DFT results

Within hybrid DFT (HSE06), orthorhombic In6AsSb5 (010) (Amm2) (8.9 Å film) is found to have a DOS within ~0.2 eV of EF of 0.376 states/eV per atom.
orthorhombic HgZn2S3 (100) (Imm2) (3.9 Å film) was studied in DFT (LDA) (remark: doubtful: it includes the strain energy of another functional's geometry), where its γ_surf equals 0.51 J/m².
The (001) surface of CrCuAl (P4/nmm) (8.4 Å film) was studied in HSE12s, where its work function equals 4.79 eV.
Within DFT (r2SCAN), a thin (010)-oriented layer of Fe2C (about 10 Å thick, with Cr for the outermost Fe) is found to have a DOS within ~0.2 eV of EF of 0.508 states/eV per atom, a spin polarisation of the electronic states near the Fermi level of -20.76 % and a maximum local spin moment of 3.138 Bohr magnetons.
Within DFT (PBEsol), Zr4PtSi (P4/mcc) is found to have a bulk modulus B of 141 GPa.
Within B3PW91, tetragonal CaSnSe2 (P4/mmm) is found to have a V/N of 27.0 A^3/atom.
Within hybrid DFT (HSE06), rhombohedral K2MnGeF6 (10-10) (R-3) (5.2 Å film) is found to have a maximum local spin moment of 4.264 Bohr magnetons.
Within vdW-DF2, tetragonal U2O2Te (101) (I4/mmm) (7.4 Å film) is found to have a net magnetic moment μ of 1.20 μB per atom.
A 2D slab of monoclinic ordered BiSbS1.5Te1.5 (Pm) (1 layer) was studied in HSEsol+SOC, where its calculated direct gap Eg,dir equals 0.858 eV and its harmonic mean of the directional hole effective masses equals 0.391 mₑ.
tetragonal Ti2MoAl (110) (P4/mmm) (9.1 Å film) was studied in DFT (r2SCAN), where its γ_surf equals 2.26 J/m².
triclinic Pt6BSi17P12 (P1) was studied in DFT (r2SCAN), where its cell length a equals 8.348 Å, its length of lattice vector b equals 9.153 Å and its length of lattice vector c equals 9.508 Å.
Within DFT (PBEsol), orthorhombic ScInCrO6 (Fmm2) is found to have an optical absorption threshold at 10 per micron of 2.599 eV, a reflectivity R(λ = 589 nm) of 23.66 %, an optical constant n at 589 nm of 2.894, a k (589 nm) of 0.000, an optical constant n at 193 nm of 2.092 and a k (193 nm) of 1.199.